First-principles data

When Ca2Ag3In2 (space group C2/m, no. 12) is calculated with r²SCAN (remark: metallic, and in good metals electrons carry most of the heat), the B/G ratio is 3.85, the longitudinal sound velocity is 3.34 km s⁻¹, the speed of sound (transverse waves) is 1.47 km s⁻¹, the mean sound speed is 1.66 km s⁻¹, the Debye temperature is 171 K and the minimum phonon thermal conductivity is 0.42 W/mK.